First-principles data

Tl₂CrF₅ [P4/mmm] by r²SCAN+U shifted to the HSE06 gap => refractive index at 589 nm (across c) 1.70, refractive index at 589 nm (along c) 1.71